DFT results

scission of a ring bond in cyclo[CCCH(O)CHCHCH]*, yielding CCHCHCHCH(C)O*, on Ru(10-15) was studied in optB88-vdW//rev-vdW-DF2 (remark: not checked against measurements), where its ΔE of reaction with adsorbates at infinite separation equals -0.39 eV.